{"compound": "an O vacancy with added H near the interface of monoclinic HfO2(001) on amorphous SiO2", "system": "2.5 Å into the monoclinic HfO2 from interface 1", "method": "HSE06", "remark": "one site in one model; shallow levels aren't counted; the passivant doesn't stay bonded at the defect; a nearby site is lower; a lower state of another sort isn't counted; includes a wider rearrangement of the stack; its depth differs with its charge", "equilibrium defect charge state for EF at the monoclinic HfO₂ VBM [e]": 3, "stable charge state for a Fermi level at the conduction band bottom of monoclinic HfO₂ [e]": -1}